First-principles data

Task: estimate the r²SCAN result for hexagonal YScAl (P-62m).
Answer: average volume per atom 25 Å³ per atom

Q: What does r²SCAN give for Na4Pt3RhO8 (C2/m)?
A: The average volume per atom is 12 Å³ per atom.

Q: What does r²SCAN give for AgCu2GeSe4 (I-42m)?
A: The average volume per atom is 22 Å³ per atom.

Q: What does r²SCAN give for orthorhombic Ca2ZnAs2 (Ibam)?
A: The average volume per atom is 24 Å³ per atom.